Within DD-PBE0, a single F-for-O substitution in a low-density model of amorphous InGaZnO₄ at 5.53 g/cm³ (at an O site originally bonded to Ga at 1.86 Å, Zn at 1.94 Å, In at 2.32 Å, In at 2.40 Å) (remark: a learned potential made the glass; not checked against measurements; one site in one model) is found to have a reaction energy of filling the O vacancy (negative if favourable) (from ½F2, charge 0 when empty and +1 when filled, Fermi level at the conduction band minimum) of -3.97 eV and a reaction energy of filling the O vacancy (negative if favourable) (from ½F2, charge +2 when empty and +1 when filled, Fermi level at the conduction band minimum) of -5.02 eV.